Calculated properties

platinum indium bismuth phosphide (Pt<sub>7</sub>InBi<sub>2</sub>P<sub>2</sub>) in I4/mmm by DFT-r2SCAN => bandwidth of hyperbolic dispersion 0.00 eV, average interband contribution to Im(ε) in the 800–2500 nm range 38
intermetallic Sc<sub>3</sub>Rh<sub>2</sub>Ga in P4/mmm by DFT-r2SCAN => bandwidth of hyperbolic dispersion 0.00 eV, average interband contribution to Im(ε) in the 800–2500 nm range 33
La3Mg2Al in P-3m1 by DFT-r2SCAN => bandwidth of hyperbolic dispersion 0.00 eV, average interband contribution to Im(ε) in the 800–2500 nm range 29
calcium platinum copper arsenide (Ca<sub>2</sub>Pt<sub>3</sub>CuAs<sub>4</sub>) in P-4m2 by DFT-r2SCAN => bandwidth of hyperbolic dispersion 0.00 eV, average interband contribution to Im(ε) in the 800–2500 nm range 33
silver palladium selenide (Ag<sub>5</sub>PdSe<sub>5</sub>) in C2/m by DFT-r2SCAN => bandwidth of hyperbolic dispersion 0.00 eV, average interband contribution to Im(ε) in the 800–2500 nm range 21
PdTe4 in Pmna by r²SCAN+rVV10 => bandwidth of hyperbolic dispersion 0.00 eV, average interband contribution to Im(ε) in the 800–2500 nm range 44
intermetallic Y<sub>2</sub>ZrCu in P4/mmm by DFT-r2SCAN => bandwidth of hyperbolic dispersion 0.00 eV, average interband contribution to Im(ε) in the 800–2500 nm range 41
intermetallic CaY<sub>5</sub>Ru<sub>4</sub> in P4/mmm by DFT-r2SCAN => bandwidth of hyperbolic dispersion 0.00 eV, average interband contribution to Im(ε) in the 800–2500 nm range 27
intermetallic Mg<sub>2</sub>Rh<sub>3</sub>Sn<sub>2</sub> in R-3m by DFT-r2SCAN => bandwidth of hyperbolic dispersion 0.00 eV, average interband contribution to Im(ε) in the 800–2500 nm range 20
intermetallic La<sub>7</sub>Rh<sub>3</sub> in P6<sub>3</sub>mc by DFT-r2SCAN => bandwidth of hyperbolic dispersion 0.00 eV, average interband contribution to Im(ε) in the 800–2500 nm range 49
Mg2Ir5InSi2 in P4/mbm by DFT-r2SCAN => bandwidth of hyperbolic dispersion 0.00 eV, average interband contribution to Im(ε) in the 800–2500 nm range 36
intermetallic RhPtZn in Pm by DFT-r2SCAN => bandwidth of hyperbolic dispersion 0.00 eV, average interband contribution to Im(ε) in the 800–2500 nm range 52